{"formula": "(11-20)-oriented IrCo surface", "sg": "P-6m2", "case": "4.0 Å film", "xc": "r²SCAN+rVV10", "remark": "doubtful: the cell isn't fully relaxed", "net magnetic moment [μB per atom]": 1.53}
{"formula": "Ce2InGe2", "sg": "P4/mbm", "xc": "r²SCAN", "net magnetic moment [μB per atom]": 0.38}
{"formula": "(100)-oriented CaCo2P2 surface", "sg": "P4/nmm", "case": "3.8 Å film", "xc": "GGA-PBEsol", "net magnetic moment [μB per atom]": 0.20}
{"formula": "(110)-oriented Mg2TiAu3 surface", "sg": "P4/mmm", "case": "4.5 Å film", "xc": "HSE", "net magnetic moment [μB per atom]": 0.37}
{"formula": "Cs2InCrI5Cl", "sg": "I4mm", "xc": "r²SCAN", "remark": "not the ground state", "net magnetic moment [μB per atom]": 0.30}
{"formula": "Mn3Ga2Al2", "sg": "C2/m", "xc": "HISS", "net magnetic moment [μB per atom]": 1.53}
{"formula": "(100)-oriented YbCr2Si2 surface", "sg": "I4/mmm", "case": "3.7 Å film", "xc": "mBEEF", "remark": "doubtful: the result may owe much to the strain of another method's geometry; 4f moments left out", "net magnetic moment [μB per atom]": 0.38}
{"formula": "(110)-oriented Fe5Pt2Pd2Ni surface", "sg": "P4mm", "case": "3.7 Å film", "xc": "HSE12", "net magnetic moment [μB per atom]": 1.93}
{"formula": "Pd8Au3", "case": "(100)-cut slab, about 8 Å thick ({510} on the underlying cubic axes), with Ni for the outermost Pd", "xc": "HSE", "net magnetic moment [μB per atom]": 0.28}
{"formula": "TiMnS4", "sg": "P2/m", "xc": "rVV10", "net magnetic moment [μB per atom]": 0.49}
{"formula": "(11-20)-oriented IrCo2Pt surface", "sg": "R-3m", "case": "4.0 Å film", "xc": "r²SCAN", "net magnetic moment [μB per atom]": 1.31}
{"formula": "(100)-oriented CrRh3 surface", "sg": "I4/mmm", "case": "7.5 Å film", "xc": "r²SCAN", "net magnetic moment [μB per atom]": 0.49}
{"formula": "Ti2NbC", "case": "(100)-cut slab, about 10 Å thick (on the ordered crystal's own axes), with Cr for the outermost Ti", "xc": "r²SCAN", "net magnetic moment [μB per atom]": 0.47}
{"formula": "CoPd5Cu6Sn4", "sg": "Fmmm", "xc": "GGA-PBEsol", "net magnetic moment [μB per atom]": 0.08}
{"formula": "(001)-oriented MnNi2 surface", "sg": "I4_1/amd", "case": "5.4 Å film", "xc": "HSE", "net magnetic moment [μB per atom]": 1.86}
{"formula": "MnPd", "sg": "P4/mmm", "xc": "BEEF-vdW", "remark": "not the ground state", "net magnetic moment [μB per atom]": 2.19}